DFT results

crystal; space group; method; remark; result
tetragonal PbGe (lead germanide); I-4m2, No. 119; GGA-PBE; doubtful: it includes the strain energy of another functional's geometry; formation energy 0.3 eV/atom
3R-MoSSe; R3m, No. 160; GFN1-xTB (tight binding); doubtful: it relaxed to a cell whose proportions differ from the given one's by over 8%; volume 19 Å³/atom